Within PBEsol+U, Hf₂ZrSnTi₄O₁₆ [No. 5] (remark: doubtful: it includes the strain energy of another functional's geometry) is found to have a mixing enthalpy with respect to I4̄ HfZrTi₂O₈ and I4̄ HfSnTi₂O₈ of -0.028 meV/atom.